Simulation summary

Formula; Space group; Functional; Result
GaAuSc2; P4/mmm; DFT-r2SCAN; ρλ product along the least favorable axis 15.6 ×10⁻¹⁶ Ω m²
InLiO2; I4_1/amd; DFT-r2SCAN; "mean Li Bader volume 3.3 Å3; mean In Bader volume 11.3 Å3; mean O Bader volume 14.5 Å3"
VIn3O6; R-3; r²SCAN+U; "In 5s electron count per atom (filled states) 0.5; normalized first moment of the occupied In 5s projected density of states about the VBM -6.58 eV; In 5p electron count per atom (filled states) 0.7; normalized first moment of the occupied In 5p projected density of states about the VBM -4.86 eV; V 3d electron count per atom (filled states) 3.0; normalized first moment of the occupied V 3d projected density of states about the VBM -2.21 eV"
Zn4Au4Cu; I4/mmm; DFT-r2SCAN; "intraband plasma frequency 7.99 eV; rms electron group velocity at EF 12.0 ×10⁵ m/s; product of resistivity and mean free path 9.55 ×10⁻¹⁶ Ω m²; lowest plasma frequency ωp 7.95 eV; maximum plasma frequency 8.02 eV; ρλ product along the best axis 9.39 ×10⁻¹⁶ Ω m²"
Fe5Co3; Im-3m; DFT-r2SCAN; "saturation magnetisation μ_0M_s 2.43 T; spin polarization of the density of states at the Fermi level 9 %"
WTl2NaF6; C2/m; r²SCAN+U; "electron density-of-states effective mass 0.52 m₀; NC (300 K) 9.5e+18 cm⁻³; energy separation to the next conduction band of the same spin 1.18 eV; ΔE from CBM to opposite-spin CBM 0.15 eV; mh 12 m₀; density of states effective mass of holes 15 m₀"
V6Ca10O25; P-6; DFT-HSE06; "theoretical minimum direct energy gap 3.81 eV; theoretical band gap including spin-orbit coupling 3.77 eV"
Ba8AgO2; C2/c; r²SCAN+rVV10; E_f -1.05 eV per atom